First-principles data

Ga3Al3P2As4 [Pm] by SCAN (remark: doubtful: it includes the strain energy of another functional's geometry) => energy of formation -0.52 eV per atom
Mg6Cd2Zn4Te9S3 [Pm] by r²SCAN (remark: doubtful: it includes the strain energy of another functional's geometry) => energy of formation -0.84 eV per atom
BeCd2SeTe2 [I-4m2] by HSE => energy of formation -0.57 eV per atom
As2OS2 [C2/m] by SevenNet-0+D3(BJ) (machine-learned potential) => energy of formation -0.47 eV per atom
AuSn3Sb [P21/c] by rev-vdW-DF2 (remark: doubtful: it includes the strain energy of another functional's geometry) => energy of formation 0.05 eV per atom
Zr2FeSi2 [P4/mbm] by r²SCAN => energy of formation -0.66 eV per atom
Rb2CrCl4 [I4/mmm] by TM (remark: doubtful: it includes the strain energy of another functional's geometry) => energy of formation -1.71 eV per atom
Sc2Ti2Ni8Al3Ga [Cm] by GGA-PBEsol => energy of formation -0.58 eV per atom